Computed values

According to PBEsol, Y2ScGaN4 in C2/m has an average distance from Ga to its 6 nearest neighbors of 2.312 Å.
According to PBEsol, the TaInS2 (11-20) surface in P-6m2, hexagonal (film 6.7 angstroms in thickness) (remark: doubtful: it includes the strain energy of another functional's geometry) has a surface formation energy of 1.2 J/m2.
At the PBE level, PdPtSi in Pm, monoclinic shows a D(E) averaged from about 0.4 eV below to about 0.4 eV above EF of 0.194 states/eV per atom.
At the PBE+D3(BJ) level, the (001) surface of Mg2ZnO3 in Immm (13.6 Å film) (remark: doubtful: it includes the strain energy of another functional's geometry) shows a surface formation energy of 2.5 J/m2.
At the LDA level, a Bi-for-Ti substitution (Bi_{Ti}) (site 2 of 2) in HfZrTi2N4 in I-4m2, tetragonal (1 of 8 replaced) (remark: doubtful: it includes the strain energy of another functional's geometry) shows an energy of substitution of 8.1 eV.
At the optB86b-vdW level, a thin (001)-oriented layer of CoAl (~12 Å thick, indexed on the ordered crystal's axes, outermost Al replaced by Ag) shows a D(E) averaged from about 0.2 eV below to about 0.2 eV above EF of 0.942 states/eV per atom, a spin polarization near the Fermi level of -46.46 % and a maximum local spin moment of 1.297 μB.
At the r2SCAN level, a Pb-for-Cu substitution (Pb_{Cu}) in CuGaTe2 in R3m, rhombohedral (1 of 7 replaced) shows an energy of substitution of 1.1 eV.
At the HSE06 level, BeZnO2 in P3m1, trigonal shows a computed band-gap energy of 3.9 eV.
According to PBEsol, the TaWSi4 (010) surface in Cmmm, orthorhombic (film 4.0 angstroms in thickness) has a D(E) averaged from about 0.2 eV below to about 0.2 eV above EF of 1.089 states/eV per atom.
At the PBE level, the FeCoB2 (010) surface in P2_1/m, monoclinic (film 4.5 angstroms in thickness) shows an avg. NN distance rNN of 1.940 Å, a distance between the top and bottom atomic planes of the slab of 2.969 Å and a minimum interatomic distance of 1.787 Å.
At the PET-OMAD-S (machine-learned potential) level, a neutral Li vacancy defect (Vac_{Li}) (site 2 of 3) in Li2MgSi in P-43m, cubic (32-atom supercell, referenced to the pure elements) shows a ΔEf of 0.7 eV.
According to r2SCAN+D3(BJ), a 2D sheet of In2SeS in R3m, rhombohedral (1L nanosheet) has a formation energy per atom of -0.7 eV atom⁻¹.
According to PBEsol, the Ge5SSe2Te2 (010) surface in Cm, monoclinic (film 6.0 angstroms in thickness) (remark: doubtful: the cell's symmetry or starting geometry may have kept it from a lower structure) has an avg. NN distance rNN of 2.515 Å, a distance between the top and bottom atomic planes of the slab of 4.069 Å and a minimum interatomic distance of 2.230 Å.
According to PET-OMAD-S (machine-learned potential), Pt4GeSi3 in P2_1/m, monoclinic has a bulk modulus B0 of 179 GPa.
At the PBEsol level, WMoGe2Si2 in C2/m, monoclinic shows an atomic volume of 14 Å^3/atom.
At the PET-MAD-S 1.6 (machine-learned potential) level, MgZn3Te4 in P6_3mc, hexagonal shows an atomic volume of 30 Å^3/atom.